V<sub>3</sub>Hf<sub>3</sub>GeSi<sub>2</sub> (P-62m)
functional: r2SCAN meta-GGA
net magnetic moment: 0.5 μB per atom

CuSrBaO<sub>2</sub>F<sub>2</sub> (Cmcm)
functional: DFT (PBEsol)
bulk modulus: 94 GPa